Simulation summary

Compound; Space group; Case; Method; Remark; Result
Mo₃TaS₄Se₄; P3m1; +2% biaxial strain in (0001), no Poisson relaxation; GFN1-xTB (tight binding); doubtful: it relaxed to a cell whose proportions differ from the given one's by over 8%; theoretical E_g 0.00 eV
ScGe₂SbSe₅; P3m1; under uniaxial strain of -1.5% in the [11̄00] direction; rev-vdW-DF2; -; "elastic strain energy 1.365 meV per atom; uniaxial stress (tension positive) -1.173 GPa"
TaTiN₂; P3̄m1; at 15 GPa; GGA-PBEsol; -; "a-axis lattice constant 2.859 Å; cell parameter along the c axis 5.490 Å; mass per unit volume 10.97 g cm⁻³; mean nearest-neighbour distance 2.129 Å; avg. NN distance at the Ta site (6 neighbors) 2.183 Å"
Ag₃BSe₃; R3̄c; -; HSEsol; -; theoretical E_g 0.83 eV